DFT results

Formula	Symmetry	System	Method	Volume [Å³ per atom]
Co2Cu2AlIn	#156	2/2 superlattice	SevenNet-0 (machine-learned potential)	13.9